PBEsol+DMFT gives a substitutional Mn impurity at the Cr site (Mn$_{Cr}$) (site 2 of 2) in SrYCr$_{2}$O$_{8}$ (I-4m2) (1 in 6) a largest screened d-shell local moment in the paramagnetic phase of 1.802 μB and a maximum equal-time d-shell moment of 2.299 μB. PBEsol+DMFT gives a neutral vacant Se site (Va$_{Se}$) in Mo$_{3}$VS$_{6}$Se$_{2}$ (P-6m2) (36-atom cell) a largest screened d-shell local moment in the paramagnetic phase of 0.519 μB and a maximum equal-time d-shell moment of 1.842 μB. PBEsol+DMFT gives a neutral vacant O site (Va$_{O}$) (site 1 of 4) in Ba$_{2}$Ti$_{5}$O$_{9}$ (P4/mmm) (32-atom cell) a largest screened d-shell local moment in the paramagnetic phase of 0.320 μB and a maximum equal-time d-shell moment of 1.494 μB. PBEsol+DMFT predicts that AlB2-type CrB$_{2}$ has a largest screened d-shell local moment in the paramagnetic phase of 1.038 μB and a maximum equal-time d-shell moment of 2.139 μB. PBEsol+DMFT predicts that Re substituting for Fe in FeSn2 (I4/mcm) (1 in 8) (remark: not the ground state) has a largest screened d-shell local moment in the paramagnetic phase of 1.899 μB and a maximum equal-time d-shell moment of 2.334 μB. PBEsol+DMFT gives a substitutional Al impurity at the Fe site (Al$_{Fe}$) (next to 8 Co and 6 Fe) in Fe$_{6}$Co$_{5}$Pt (P-3m1) (1 in 18) a largest screened d-shell local moment in the paramagnetic phase of 2.596 μB and a maximum equal-time d-shell moment of 2.805 μB. PBEsol+DMFT predicts that a substitutional Pb impurity at the Ti site (Pb$_{Ti}$) in ramsdellite TiO$_{2}$ (1 in 8) has a largest screened d-shell local moment in the paramagnetic phase of 0.049 μB and a maximum equal-time d-shell moment of 1.170 μB. PBEsol+DMFT predicts that HfMoSi (Pnma) has a largest screened d-shell local moment in the paramagnetic phase of 0.067 μB and a maximum equal-time d-shell moment of 1.725 μB.